Formula, System, Method, Remark, Energy of the equally strained crystal that it was cut from relative to the bulk monoclinic (P21/c) phase without strain [meV per cation]
free-standing (001) slab of tetragonal (P42/nmc) Hf0.5Zr0.5O2 with 6 cation layers, "uncapped, strained +1.5% along both in-plane axes, Hf and Zr each occupying every other cation plane, face indexed on a 3.6 × 3.6 × 5.2 Å lattice", one-shot HSE06 on r²SCAN+rVV10 orbitals and geometries, not checked against measurements, 157.1